Computed values

Formula, System, Functional, Remark, "O 1s BE (vs. E_vac of the adsorbate-free surface, one-point calibration to experiment) [eV]", O 1s relative binding energy (substrate line set to zero) [eV]
α-cristobalite SiO2(101) slab with single (Q3) silanols at a coverage of 4.9 nm⁻², "surface O atom (bonded to Si, and to Si of the adsorbate; 0.1 Å above the adsorbate-free surface's top heavy atom) beside the adsorbed product of the step O-SiH2(NEt2)* + NH3 → O-SiH2(NH2)* + HNEt2 (earlier: SiH2(NEt2)2 binds at O-H and loses NEt2 as HNEt2), coverage 0.61 per nm²", PBEsol ΔSCF on r²SCAN+rVV10 geometries, "its lab check passed, but had no case like this; the product may have lower forms", 538.01, 0.07
clean monoclinic HfO2(-111) surface, "O atom (in ClMoO2; bonded to Mo, and to Hf of the surface; O-Mo 1.76 Å, O-surface Hf 2.29 Å) of the adsorbed product of the step MoO2Cl2 → MoO2Cl* + Cl*, coverage 0.76 per nm²", PBEsol ΔSCF on r²SCAN+rVV10 geometries, "its lab check passed, but had no case like this; the product may have lower forms", 536.59, 0.94